Calculated properties

Q: What does r2SCAN with HSE06 band edges give for a vacant oxygen site (Va_O) in LiCl·H₂O in Cmcm (in the growth regime where the defect forms most readily) (remark: further charges may be stable)?
A: The E_form at the VBM (q = +2) is -2.16 eV and the E_form at the VBM (q = 0) is 1.82 eV.